Simulation summary

Within vdW-DF-cx, a (10$\bar{1}$1)-oriented Ag$_{2}$Cu$_{5}$ surface in R$\bar{3}$m, #166 (11.5 Å thick film) is found to have a work function of 4.41 eV.
Mg$_{3}$Se$_{2}$Te in Cm, #8 was studied in r²SCAN, where its Hill shear modulus equals 16.37 GPa, its aggregate Young's modulus Y (VRH) equals 43.80 GPa, its ν$_{H}$ equals 0.338, its aggregate compressional wave velocity V$_{P}$ equals 4.389 km/s, its transverse sound velocity v$_{t}$ of the polycrystalline aggregate equals 2.170 km/s and its Debye temperature (elastic) equals 237.3 K.